crystal, symmetry, functional, remark, ΔE_mix vs. C2/m Na3Tl2Br5 and C2/m Li3Tl2Br5 [meV atom⁻¹]
NaLi2Tl2Br5, Cm, r²SCAN, doubtful: the cell and its end members may not have kept one structure, 14.98